[r2SCAN+U+rVV10 shifted to the HSE06 gap] orthorhombic Mn(OH)Cl in Pnma: threshold energy for direct absorption of 1 per micrometer = 5.48 eV, calculated absorption onset energy minus bandgap = 0.75 eV, threshold energy for direct absorption of 10 per micrometer = 6.01 eV, direct optical absorption coefficient α at λ = 589 nm = 0.00 per μm, ideal solar conversion efficiency of a 0.5 micron thick PV cell without phonon-assisted absorption = 0.0 %